- Ti<sub>3</sub>C<sub>2</sub>Ga MAX phase: r2SCAN DOS within ~0.4 eV of E<sub>F</sub> 0.277 states/eV per atom
- InAlPAs (Pmm2): PBEsol (remark: without LO-TO splitting) highest-frequency Γ mode without LO–TO splitting 399 1/cm
- FePSe (Pmn21): PBEsol bulk modulus B<sub>0</sub> 154 GPa
- Sb<sub>4</sub>S<sub>5</sub> (P2<sub>1</sub>), at p = 1 GPa: MACE-MPA-0+D3(BJ) (machine-learned potential) (remark: doubtful: it relaxed to a cell whose proportions differ from the given one's by over 8%) mean atomic volume 25.2 Å3/atom
- BaIrGa<sub>2</sub> (R-3m): PBEsol bulk modulus B<sub>0</sub> 74 GPa
- Hf<sub>2</sub>WSe<sub>2</sub>Te<sub>4</sub> (P3m1): PBEsol DOS within ~0.2 eV of E<sub>F</sub> 0.266 states/eV per atom
- ordered AlP<sub>0.5</sub>Sb<sub>0.5</sub> (R3m), at p = 2 GPa: r2SCAN mean atomic volume 24.1 Å3/atom
- SrCaO2 (P4/mmm), at 4 GPa: r2SCAN (remark: without LO-TO splitting) highest-frequency Γ mode without LO–TO splitting 404 1/cm
- Ba<sub>2</sub>Mg<sub>2</sub>As<sub>2</sub>O (I4/mmm): SOGGA calculated band gap E<sub>g</sub> 0.17 eV
- BaSrBi<sub>2</sub>O<sub>2</sub>S<sub>3</sub> (Cm): HSE06 ΔE<sub>f</sub> -1.58 eV/atom
- MoNi<sub>2</sub>Al (P4/mmm): BLYP DOS within ~0.2 eV of E<sub>F</sub> 0.899 states/eV per atom
- Ba<sub>2</sub>YAg<sub>5</sub>S<sub>6</sub> (C2/m), (010) in-plane biaxial strain of +1%: PBEsol mean atomic volume 22.4 Å3/atom
- L12 VIr<sub>3</sub>: PBEsol ΔE<sub>f</sub> -0.49 eV/atom
- Ga<sub>2</sub>Al<sub>4</sub>N<sub>5</sub>P (P3m1), (11-20) in-plane biaxial strain of +2.25%: HSE06 DOS within ~0.4 eV of E<sub>F</sub> 0.034 states/eV per atom, E<sub>strained</sub> − E<sub>unstrained</sub> 12.81 meV/atom, mean in-plane normal stress in the tension-positive convention 7.606 GPa
- Ti<sub>3</sub>Mo<sub>5</sub> (Cmmm): PBEsol room-temperature resistivity 21.3 micro-ohm cm
- In4PAsSb2 (Cm): r2SCAN calculated band gap E<sub>g</sub> 0.00 eV
- Ta<sub>6</sub>C<sub>5</sub> (C2/m), (001) in-plane biaxial strain of +2%: BEEF-vdW mean atomic volume 12.4 Å3/atom
- Rb<sub>2</sub>AgIrF<sub>6</sub> (Fm-3m): TASK calculated smallest valence-to-conduction band gap at the same k-point 2.646 eV
- BeTe (P42/mnm): HSE06 (remark: doubtful: it includes the strain energy of another functional's geometry) ΔE relative to the ZB phase 68.18 meV/atom
- Gd<sub>3</sub>ScS (Pm-3m): PBEsol theoretical density 6.354 g/cm³, mean nearest-neighbor separation 2.834 Å, a-axis length 5.234 Å, average of the 6 shortest interatomic distances from the S site 2.617 Å
- Ca<sub>5</sub>MgTe<sub>6</sub> (P31m): PBEsol ΔE<sub>f</sub> -1.36 eV/atom
- FrLiHgS<sub>2</sub> (I-4m2), shear strain of +2.25% between the [110] and [001] directions: r2SCAN E<sub>strained</sub> − E<sub>unstrained</sub> 0.593 meV/atom, tangential stress 0.318 GPa
- Hf<sub>2</sub>AlC (R-3m): PBEsol frequency of the lowest Γ-point optical mode (negative values denote imaginary frequencies) 134.3 1/cm, phonon-limited basal-plane resistivity at 300 K 11.91 micro-ohm cm, phonon-limited electrical resistivity ρ<sub>c</sub> at 300 K 54.26 micro-ohm cm, λ 0.248, electron mean free path λ (300 K) 11.96 nm
- AgPd<sub>2</sub>Sn (P4mm): HSE06 ΔE<sub>f</sub> -0.33 eV/atom
- LaCoCd<sub>5</sub> (P4/mmm), in the LaCoIn<sub>5</sub> lattice: PBEsol+SOC net magnetization 0.18 μ_B/atom
- Ag2CuNbTe4 (P-42m): PBEsol bulk modulus B<sub>0</sub> 27 GPa
- SrHg<sub>2</sub>Ga<sub>2</sub> (I4/mmm): HSE12s mean atomic volume 24.5 Å3/atom
- Nb<sub>2</sub>Mo<sub>4</sub>IrAl (Pm): PBEsol frequency of the lowest Γ-point optical mode (negative values denote imaginary frequencies) 100.8 1/cm
- SrAg2Ga (R-3m), -0.8% uniaxial strain along [1-100]: r2SCAN (remark: without LO-TO splitting) highest-frequency Γ mode without LO–TO splitting 171 1/cm
- RbNa<sub>2</sub>CuO<sub>2</sub> (I4/mmm): GAM (remark: doubtful: it relaxed to a cell whose proportions differ from the given one's by over 8%) frequency of the lowest Γ-point optical mode (negative values denote imaginary frequencies) 68.14 1/cm
- InSn<sub>3</sub>C<sub>3</sub>N (Pm): HSE06 frequency of the lowest Γ-point optical mode (negative values denote imaginary frequencies) 98.81 1/cm
- Mg4Pb2Se5S (C2/m): MACE-MPA-0+D3(BJ) (machine-learned potential) G<sub>VRH</sub> 34.71 GPa, VRH Young's modulus 87.71 GPa, maximum phonon frequency at Γ (simulation cell) 313.9 1/cm, energy relative to the composition-weighted average of Mg<sub>2</sub>PbS<sub>3</sub> and Mg<sub>2</sub>PbSe<sub>3</sub> in their P-3m1 forms 4.046 meV/atom, Poisson's ratio from the Hill-averaged bulk and shear moduli 0.263, longitudinal sound velocity v<sub>l</sub> (polycrystalline) 4.315 km/s